Calculated properties

[PBEsol on rescaled r2SCAN geometries] aluminum nitride in P6₃mc, decohesion at a (101̄0) layer of arsenic atoms substituting for nitrogen, B4 structure, planar density of arsenic atoms 1.62/nm², equivalent to 1 in 4 primitive cells of the plane, zero net cell charge, atomic layers 1.79 Å apart at the cleavage plane, each half ending in Al and N (remark: not checked against measurements): rigid ΔW_sep per As atom (doped minus pure crystal) = -2.10 eV, maximum traction under rigid separation (estimated at the r2SCAN peak-traction opening) = 39.2 GPa, relative shift of the maximum traction from the pure-crystal value, estimated at the opening of maximum traction in r2SCAN = -7.0 %